Simulation summary

Calculations on MgPbSe3Zn (P3m1, no. 156) with MACE-MPA-0 (machine-learned potential) yield a lowest optical phonon at the zone centre (negative if imaginary) of 18.10 cm⁻¹.

With GFN1-xTB (tight binding), we obtain for As2Ga3InP2 (R3m, no. 160) a lowest optical phonon at the zone centre (negative if imaginary) of 33.12 cm⁻¹.

With HSE, we obtain for CrLu2O6 (I-42m, no. 121) (cell parameters taken from Lu2MoO6) a lowest optical phonon at the zone centre (negative if imaginary) of 73.50 cm⁻¹.

With PBEsol+SOC, we obtain for yttrium pyrogermanate (C2/m, no. 12) ((001) biaxial strain, ε = +1%) a lowest optical phonon at the zone centre (negative if imaginary) of -32.23 cm⁻¹.

Calculations on CoNiGe4 (R-3m) (at 7.5 GPa) with r²SCAN yield a lowest optical phonon at the zone centre (negative if imaginary) of 81.00 cm⁻¹.

Calculations on BaGa3Sn (I4mm, no. 107) with PET-OMAD-S (machine-learned potential) yield a lowest optical phonon at the zone centre (negative if imaginary) of 38.33 cm⁻¹.

With GGA-PBEsol, we obtain for NbO6SnTa (Cm, no. 8) (+1% biaxial strain parallel to (001), zero out-of-plane strain) a lowest optical phonon at the zone centre (negative if imaginary) of -75.39 cm⁻¹.

With HSE, we obtain for cubic Ba2BiO6Ta a lowest optical phonon at the zone centre (negative if imaginary) of -130.2 cm⁻¹.

Calculations on HfMo5Nb2 (I4/mmm, no. 139) with PET-OMAD-S (machine-learned potential) yield a lowest optical phonon at the zone centre (negative if imaginary) of 139.9 cm⁻¹.

With HSE, we obtain for MgOSc3 (Pm-3m, no. 221) (+3% shear deformation between [110] and [001]) a lowest optical phonon at the zone centre (negative if imaginary) of 210.9 cm⁻¹.

With r²SCAN, we obtain for Mo2NiPt3 (P-6m2, no. 187) a lowest optical phonon at the zone centre (negative if imaginary) of 53.92 cm⁻¹.

Calculations on Al4InLa2Sn3 (Amm2, no. 38) (cell parameters taken from La2InGa3Al4) with MACE-MPA-0 (machine-learned potential) yield a lowest optical phonon at the zone centre (negative if imaginary) of -89.64 cm⁻¹.